{"compound": "CH2CHI/Rh(111) adsorption system", "method": "rev-vdW-DF2", "remark": "some starts fell apart, so it may be short-lived", "shortest bond from adsorbate C to surface Rh [Å]": 2.00, "shortest bond from adsorbate I to surface Rh [Å]": 2.65, "longest C-H bond length within the adsorbate [Å]": 1.10, "C-C bond length within the adsorbate [Å]": 1.42, "C-I bond length within the adsorbate [Å]": 2.30}